First-principles data

r2SCAN meta-GGA run on alpha-aluminum(III) oxide (R-3c), calcium-on-aluminum substitution (Ca_Al) finished: distance from the Ca atom to its nearest neighbour, O (charge 0) = 2.07 Å, displacement of the Ca atom from the lattice site (charge 0) = 0.31 Å, distance from the Ca atom to its nearest neighbour, O (charge -1) = 2.08 Å, displacement of the Ca atom from the lattice site (charge -1) = 0.26 Å